First-principles data

m-ZrO2(-111) fluorinated to 18.0 F per nm², reaction Zr* + F* + CH3COOH(g) → Zr(CH3COO)* + HF(g) at a top Zr atom (originally bonded to 6 F; already out on the surface, 6.4 Å from its lattice site), rebuilt surface, 1.33 nm² simulation cell / RPBE//r2SCAN+rVV10 (remark: not checked against measurements; the surface has many rebuilt forms, and lower ones may exist; the surface is metastable, as it has a lower form) / energy of reaction for ligand uptake: 0.63 eV